First-principles data

According to PBEsol ΔSCF on r2SCAN geometries, the V<sub>Zn</sub>–V<sub>Zn</sub> center in sphalerite (zinc monosulfide) (charge -2, atom: S with 1 S at 2.13 Å and 2 Zn at 2.38 Å, 1.7 Å from the defect) (remark: such values missed their lab check, which had only other elements) has a core-level S 2p binding-energy shift (relative to the perfect crystal) of -0.09 eV.
According to PBEsol ΔSCF on HSE06+D3(BJ) geometries, an S atom (bonded to 1 O at 1.51 Å and 3 Mo at 2.36 to 2.40 Å; 1.5 Å from the defect's centre; 1.4 Å into the monolayer MoS2 from the interface) at an O dangling bond (backed by two Al) (charge +1; 0.1 Å into the amorphous Al2O3 from the interface) in a stack of non-crystalline Al<sub>2</sub>O<sub>3</sub> on top of a single MoS<sub>2</sub> monolayer (remark: atoms' shifts narrowly missed their lab check; one small model of the interface; includes a wider rearrangement of the stack; atoms move off their sites; the defect has rebonded away from its first site) has a core-level S 2p binding-energy shift (relative to the same atom without the defect) of 2.60 eV, an initial-state part of the S 2p shift (relative to the same atom without the defect) of 2.42 eV and a final-state (screening) part of the S 2p shift (relative to the same atom without the defect) of 0.18 eV.
According to r2SCAN ΔSCF, a pair made of a S substitutional on C and a vanadium substitutional on Si in 4H-carborundum (P6<sub>3</sub>mc) (4H polytype, charge +3, on the C site with 4 Si at 1.89 Å and the Si site with 4 C at 1.88 to 1.89 Å, atom: S with 3 Si at 2.20 Å and 1 V at 2.47 Å, part of the defect) (remark: such values missed their lab check, which had only other elements) has a core-level S 2p binding-energy shift (relative to S on C's site at charge +2) of -0.12 eV, an initial-state part of the S 2p shift (relative to S on C's site at charge +2) of 0.00 eV and a final-state (screening) part of the S 2p shift (relative to S on C's site at charge +2) of -0.12 eV.